Computed values

We ran DFT-PBE on InGa3Al2N6 (P3m1) (+0.75% biaxial strain in the (0001) plane) and found that its harmonic mean of the directional hole effective masses is 0.703 m_0, its elastic strain energy is 1.443 meV per atom and its mean in-plane stress σ∥ (positive = tensile) is 2.659 GPa.
When Ge2NbSi2Ti3 (Pm, no. 6) (+3% biaxial strain in (001), no Poisson relaxation) is calculated with PET-MAD-S 1.6 (machine-learned potential), the elastic strain energy is 22.76 meV per atom and the mean in-plane stress σ∥ (positive = tensile) is 7.146 GPa.
We ran DFT-r2SCAN on CuPt-ordered InGaAs2 (R3m) and found that its Hill shear modulus is 35.19 GPa, its Young's modulus (Voigt–Reuss–Hill average) is 88.87 GPa, its C11 is 112.7 GPa, its C12 is 37.69 GPa, its C13 is 33.18 GPa and its C33 is 129.0 GPa.
When PtSe (Fm-3m, no. 225) is calculated with DFT-PBE, the average volume per atom is 18.7 A^3/atom.
We ran DFT (LDA) on VFeSb (F-43m) and found that its average volume per atom is 15.2 A^3/atom.
When InGaNSb (Cm) is calculated with PET-MAD-S 1.6 (machine-learned potential), the average volume per atom is 20.2 A^3/atom.
We ran DFT-PBE on aluminum oxide (Al2O3) (C2/m, no. 12) (fixed Ga2O3 cell) and found that its mean nearest-neighbour distance is 1.864 Å and its mean distance between the Al site and its first-shell neighbors is 1.959 Å.
When W2C (Pbcn) is calculated with LDA (VWN) (remark: doubtful: it includes the strain energy of another functional's geometry), the total energy with respect to the P-31m structure is -16.88 meV per atom.